First-principles data

| Formula | Space group | System | Functional | Volume per atom [A^3/atom] |
|---|---|---|---|---|
| ZrNb2N2 | P63/mmc, #194 | - | GGA-PBEsol | 12.7 |
| Ca4P2Te | I-42d, #122 | - | r2SCAN+rVV10 | 25.5 |
| BaIrTe3 | Cmcm, #63 | - | r²SCAN | 29.6 |
| V2FeIr | Cmcm | no spin | r²SCAN | 12.6 |